r²SCAN gives Na3SiO3(OH)·H2O (P21/c) an energy above the convex hull of 1 meV atom⁻¹, an energy of cohesion of 4.34 eV per atom and a density ρ of 2.40 g/cm^3.

r²SCAN predicts that AlGa4Cu3Sr2 (P-4m2) has a mean atomic volume of 19.2 A^3/atom.

r²SCAN predicts that VCoPt14 (P4/mmm) has a density of states at the Fermi level of 1.16 per eV per atom.

r²SCAN predicts that RuSi4P4 (P1) has an average Bader charge of Ru of -0.39 e, an average Bader charge of Si of 1.62 e and an average Bader charge of P of -1.52 e.

r²SCAN predicts that BaAg3Ga2 (Cmcm) has a principal component of the electric field gradient at the barium site of -6.01 ×10²¹ V/m², a barium electric field gradient (EFG) asymmetry parameter of 0.64, a magnitude of e²qQ/h at the Ba site of 34.3 MHz, a highest-frequency Ba NQR line of 18.3 MHz, a principal component of the electric field gradient at the gallium site of 3.35 ×10²¹ V/m² and a gallium electric field gradient (EFG) asymmetry parameter of 0.75.

r2SCAN+rVV10 predicts that PuLa3Rb3Se8 (R-3m) has a mean Rb Bader volume of 29.4 Å3, a mean La Bader volume of 22.5 Å3, a mean Pu Bader volume of 20.3 Å3 and a mean Se Bader volume of 40.9 Å3.

r²SCAN gives PtPdRh2 (P4mm) a principal component of the electric field gradient at the palladium site of 1.41 ×10²¹ V/m², a palladium electric field gradient (EFG) asymmetry parameter of 0.00, a magnitude of e²qQ/h at the Pd site of 22.4 MHz and a highest-frequency Pd NQR line of 6.73 MHz.

r²SCAN gives La4Si3 (I-43d) an absorption cross section per particle volume (C_abs/V) for a small sphere immersed in water, 400 to 700 nm of 15 μm²/μm³ and an absorption cross section per particle volume (C_abs/V) for a small sphere immersed in water, 700 to 1350 nm of 5.6 μm²/μm³.

r2SCAN+rVV10 gives InLaCa2Te4 (P2/m) an absorption cross section per particle volume (C_abs/V) for a small sphere immersed in water, 400 to 700 nm of 3.7 μm²/μm³ and an absorption cross section per particle volume (C_abs/V) for a small sphere immersed in water, 700 to 1350 nm of 0.40 μm²/μm³.

r²SCAN predicts that Th2Ge (I4/mcm) has an imaginary part of the interband dielectric function at 3 eV of 13 and an imaginary part of the interband dielectric function at 5 eV of 8.2.

r²SCAN predicts that Pt5ZnAl2 (Cmmm) has a L* of 80, an a* value of 1, a CIELAB b* (+ yellow, − blue) of -2 and a C* value in CIELAB color space of 2.

r²SCAN gives Ga2Ag4Y3 (C2/m) an E_form of -0.44 eV per atom.

HSE06 gives Ba2Ni(BO3)2 (R-3m) a computed bandgap of 5.17 eV.

r²SCAN gives Ga4InZn3Sr2 (P-4m2) a number of 4s electrons per gallium atom in filled states of 1.4, a normalized first moment of the occupied Ga 4s projected density of states about EF of -6.17 eV, a number of 4p electrons per gallium atom in filled states of 2.9 and a normalized first moment of the occupied Ga 4p projected density of states about EF of -2.53 eV.

r2SCAN+U shifted to the HSE06 gap predicts that MgNiCl4 (Imma) has a direct absorption edge (α = 1 μm⁻¹) of 4.57 eV, a computed E_onset − Eg of 0.16 eV, a direct absorption edge (α = 10 μm⁻¹) of 5.01 eV, a 589 nm absorption coefficient due to k-conserving transitions of 0.00 per μm and an ideal solar cell efficiency for a 0.5 μm thick absorber with direct absorption only of 0.0 %.

r²SCAN predicts that Au6CuMg (P4/mmm) has a L* of 82, an a* value of 18, a CIELAB b* (+ yellow, − blue) of 12 and a C* value in CIELAB color space of 22.

r²SCAN gives YCuZn3 (Cmcm) an E_form of -0.31 eV per atom.

r2SCAN+rVV10 predicts that Ta3SeI4Br3 (P3m1) has a number of 5d electrons per tantalum atom in filled states of 3.9, a barycentre of the filled part of the Ta 5d band referenced to the valence band edge Ev of -2.45 eV, a number of 4p electrons per selenium atom in filled states of 4.3, a barycentre of the filled part of the Se 4p band referenced to the valence band edge Ev of -3.11 eV, a number of 5p electrons per iodine atom in filled states of 5.2 and a barycentre of the filled part of the I 5p band referenced to the valence band edge Ev of -2.86 eV.

r2SCAN+rVV10 predicts that C16H14MnN3O4 (P-1) has an E_form of -0.24 eV per atom.

r²SCAN predicts that InAuPtSc (F-43m) has a mean Sc Bader volume of 10.4 Å3, a mean Pt Bader volume of 23.9 Å3, a mean Au Bader volume of 22.6 Å3 and a mean In Bader volume of 16.4 Å3.

r²SCAN predicts that ordered Ba0.2Sr0.4Ca0.4F2 (I4/mmm) has an elastic constant C11 of 114 GPa, an elastic constant C12 of 59.3 GPa, an elastic constant C13 of 48.4 GPa, an elastic constant C33 of 144 GPa, an elastic constant C44 of 29.1 GPa and an elastic constant C66 of 42.8 GPa.

r2SCAN+U gives MgFeO4B (Pnma) a mh* along c of 1.6 m_0, a m*h,b of 7.1 m_0 and an effective mass of holes in the a direction of 13 m_0.

r²SCAN gives Pt3NaO6 (Cmmm) a total DOS at the Fermi energy calculated with SOC of 0.21 per eV per atom and a cohesive energy with SOC of 4.24 eV per atom.

r2SCAN shifted to the HSE06 gap gives AlNaSe2 (C2/c) a direct absorption edge (α = 1 μm⁻¹) of 3.62 eV, a computed E_onset − Eg of 0.28 eV, a direct absorption edge (α = 10 μm⁻¹) of 4.48 eV, a 589 nm absorption coefficient due to k-conserving transitions of 0.00 per μm and an ideal solar cell efficiency for a 0.5 μm thick absorber with direct absorption only of 0.8 %.